DFT results

r²SCAN + spin-orbit coupling + Boltzmann transport with a constant mean free path gives RuSb in Pnma, orthorhombic (r²SCAN geometry, b < a < c setting) (remark: the same calculation in r2SCAN missed its lab check; a component's sign depends on the scattering that is assumed) an ordinary Hall effect (OHE) coefficient in a weak a-axis magnetic field at 295 K (negative for electrons) of 2.33 ×10⁻¹⁰ m³/C, a low-field Hall coefficient R0 for H ∥ b at T = 295 K of 0.798 ×10⁻¹⁰ m³/C, an ordinary Hall resistivity per unit field ρH/B at 295 K for weak B along c (negative for electron-like conduction) of 1.46 ×10⁻¹⁰ m³/C and an orientation-averaged normal Hall coefficient at 295 K (low field, negative for n-type conduction) of 1.53 ×10⁻¹⁰ m³/C.

transition-state theory on r²SCAN+rVV10 predicts that the reaction OH* + BuCCH → C6H9* + H2O (BuCCH = 1-hexyne) on amorphous Al₂O₃ with 7.2 OH/nm² (in-plane cell area 1.11 nm², pressure of the gas 10 Pa) (remark: this method missed its lab check on sticking probabilities; includes a surface proton's move; one patch of a glass that a learned potential made; the slab has a lower form) has a log10 of net reaction events per site per second at 150 °C, disregarding competing reactions of -13.2, a log10 of net reaction events per site per second at 250 °C, disregarding competing reactions of -10.3, a log10 of net reaction events per site per second at 350 °C, disregarding competing reactions of -8.3 and a log10 of net reaction events per site per second at 450 °C, disregarding competing reactions of -6.9.

RPBE + defect scattering theory predicts that Te on W's site in W in Im-3m (remark: spin-orbit coupling would change it) has a dρ_0/dc (c → 0) of 9.60 μΩ cm per at.%.

PBEsol on r²SCAN geometries predicts that C on O's site (2.7 Å into the amorphous SiO2 from the electrode's outer plane; nearest its centre are C at 0.0 Å, Si at 1.7 Å and Si at 1.8 Å) in a stack of TiN(001)–amorphous SiO₂–TiN(001) junction with O added at an areal density of 1.7 nm⁻² (remark: atoms' shifts narrowly missed their lab check; one small model of the interface; atoms move off their sites) has an initial-state contribution to the defect-induced Si 2p binding-energy shift of an atom 1.7 Å from the defect's center of -1.03 eV, a defect-induced ΔEB(Si 2p) (initial state, averaged over 2 atoms 1.8 Å from the defect center) of -0.79 eV, a defect-induced ΔEB(O 1s) (initial state, one atom 2.7 Å from the defect center, lower of 2 distinct values there) of -0.67 eV, a defect-induced O 1s core-level binding energy shift (initial-state approximation, single atom at 2.7 Å from the defect centre, higher-valued of 2 groups there) of -0.18 eV, a defect-induced ΔEB(O 1s) (initial state, one atom 2.8 Å from the defect center, lower of 2 distinct values there) of -0.61 eV and a mean initial-state O 1s core-level shift (CLS) in binding energy due to the defect for 2 atoms at 2.8 Å from its centre (higher in value of 2 inequivalent sets there) of -0.43 eV.

r2SCAN gives an O atom (bonded to 3 In and 1 Zn; to 3 In without the defect; 3.36 Å from the defect) at an O vacancy holding one H (charge -1; as H on metal; the missing O was bonded to 4 In; nearest metals In at 1.7 Å, In at 2.2 Å, In at 2.3 Å, In at 2.6 Å and In at 3.7 Å) in amorphous In-Ga-Zn oxide (In:Ga:Zn = 5:1:6) (remark: such values missed their lab check; a learned potential made the glass; it may ionize in a larger cell; metals trap two of the electrons, and in HSE06 such forms are almost never as stable as charge +1) a ¹⁷O quadrupole coupling C_Q (eQV_zz/h) of -2.70 MHz and an asymmetry ηQ of the quadrupole coupling tensor of 0.83.

harmonic transition-state theory on optB88-vdW//rev-vdW-DF2 gives CH₂N* → HCN* + H* on Si-terminated TiSi(210) (b < c < a) (remark: the same calculation in rev-vdW-DF2 missed its lab check on barriers) a log10(kf/s⁻¹) at 200 °C of -0.6, a log10(kf/s⁻¹) at 300 °C of 1.8, a log10(kf/s⁻¹) at 400 °C of 3.5 and a common logarithm of the rate constant of the back reaction in s⁻¹ per site, at 300 °C and unit coverages of 6.0.

r2SCAN gives an O atom (bonded to 3 In and 1 Zn at 2.01 to 2.29 Å) in low-density amorphous structure of InGaZnO₄ at 5.24 grams per cubic centimetre (pristine structure from quench run 1) (remark: such values missed their lab check; a learned potential made the glass) a ¹⁷O quadrupole coupling C_Q (eQV_zz/h) of 2.05 MHz and an asymmetry ηQ of the quadrupole coupling tensor of 0.47.

PBEsol predicts that TiO₂ anatase (pseudomorphic (001) layer, biaxial strain ε∥ = -3%, I41/amd, indexed on the ideal anatase cell with b ≥ a) (remark: the same calculation in PBEsol on the r2SCAN+rVV10 structure missed its lab check) has an optical dielectric constant along the a axis of 6.75, an ε∞ along b of 6.75 and an electronic (ion-clamped) permittivity along c of 6.07.

r²SCAN+rVV10 predicts that Ce-doped monoclinic HfO₂ (P21/c) with 6.25% of cation sites substituted (epitaxially strained to the (111) plane of the polar phase at +2% biaxial strain, in its own lowest-energy orientation, single Hf₃₀Ce₂O₆₄ SQS) has a crystallographic density of 10.262 g cm⁻³ and an effective polar-mode frequency of 330 1/cm.

ωB97M-V//r²SCAN+rVV10 predicts that dicarbonyl(cyclopentadienyl)cobalt adsorbed on methylated a-SiO₂ (SiOCH model) with 2.8 Si-CH₃ and 1.4 OH per nm² (surface cell area 1.45 nm²) (remark: not checked against measurements; one patch of a glass that a learned potential made; the slab may have a lower form) has a molecular ΔE_ads (negative for binding) of -0.81 eV.

rev-vdW-DF2 gives the reaction Ti(CH3)Cp2* → Ti(CH3)(Cp)* + (Cp)* on Al-terminated Al3Ti(110) (remark: DFT didn't follow the whole path) a d(Ti–C) at the transition state for the bond being cleaved of 2.39 Å, a ν‡ (magnitude of the imaginary frequency, fixed slab) of 105 1/cm, a net adsorbate charge at the transition state from Bader analysis of -0.36 e and a zero-point energy correction to the forward activation energy of -0.09 eV.

HSE06 predicts that Pd5In3 in Pbam (r2SCAN structure, axes c < a < b) has an areal ballistic conductance for transport normal to the (111) plane of 0.483 ×10¹⁵ S/m².